DFT results

1. Co (P63/mmc), cleavage through a sheet of Ta on Co sites in the (0001) plane, 4.78 Ta per nm² or 1 per 4 primitive cells of the plane, neutral cell, cut between atomic planes 1.98 Å apart: RPBE on rescaled PBEsol geometries (remark: not checked against measurements) relaxed cleavage energy (sum over both faces) 3.86 J/m^2
2. AlAs (F-43m), decohesion between adjacent (111) planes, cut between atomic planes 2.46 Å apart, with Al outermost on one side and As on the other: HSE06 on r2SCAN geometries (remark: not checked against measurements; may depend on the slab's thickness) relaxed W$_{sep}$ (1×1 cell, total for the two surfaces) 3.06 J/m^2
3. IrSi (Pnma), decohesion between adjacent (001) planes, MnP-type structure, axes b < a < c, cut between atomic planes 0.79 Å apart, with Si outermost on both sides: PBEsol on rescaled r2SCAN geometries (remark: not checked against measurements; may be of another magnetic state) relaxed W$_{sep}$ (1×1 cell, total for the two surfaces) 4.97 J/m^2, sum of the unrelaxed surface energies of the two cleavage faces (γ$_{1}$ + γ$_{2}$) 5.36 J/m^2, maximum traction under rigid separation (estimated at the r2SCAN peak-traction opening) 36.6 GPa
4. Mo (Im-3m), cleavage along a (100) plane doped with Nb at Mo sites, 2.52 Nb per nm² or 1 per 4 primitive cells of the plane, neutral cell, cut between atomic planes 1.58 Å apart: r2SCAN (remark: not checked against measurements; may be of another magnetic state; r2SCAN probably overstates the clean faces' magnetism) relaxed cleavage energy (sum over both faces) 6.76 J/m^2